When orthorhombic ordered In0.875Ga0.125P0.25As0.75 [Pmm2, #25] ((001) biaxial strain, ε = +1%) is calculated with GAM, the computed E_gap is 0.00 eV.

We ran LDA+U on hexagonal Ti4GaC2Se [P-6m2, #187] and found that its volume per atom is 13.4 Å3/atom.

When monoclinic CF4 [C2/c, #15] (P = 2 GPa) is calculated with r2SCAN meta-GGA, the computed lowest direct band-gap energy E_dir is 10.94 eV.

We ran TASK on tetragonal LiHg2AlSe4 [I-4, #82] and found that its harmonic mean of the directional hole effective masses is 0.497 m₀.

When Fe5Co2Ni [I4/mmm] (-1% biaxial strain in the (001) plane) is calculated with PBEsol+DMFT, the maximum long-time d-shell magnetic moment in the paramagnetic phase is 2.320 μ_B and the largest equal-time local magnetic moment of any d shell is 2.625 μ_B.

We ran r2SCAN meta-GGA on triclinic Mg3Zr2TaZn3Sn3 [P-1, #2] (ordering with P-1 symmetry, 56% of pairs unlike) and found that its crystallographic density Dx is 7.191 g/cm3, its avg. NN distance rNN is 2.930 Å, its a-axis lattice constant is 6.049 Å, its unit cell dimension b is 9.334 Å and its unit cell dimension c is 9.527 Å.

We ran r2SCAN meta-GGA on Cu3POSe3 [Cm] and found that its CBM effective mass is 0.23 m₀.

We ran HSE06 hybrid DFT on In2O6BrCl [R3m] and found that its crystallographic density Dx is 3.748 g/cm3, its avg. NN distance rNN is 1.814 Å, its a-axis lattice constant is 6.119 Å and its average In-site bond length (9 nearest neighbors) is 3.124 Å.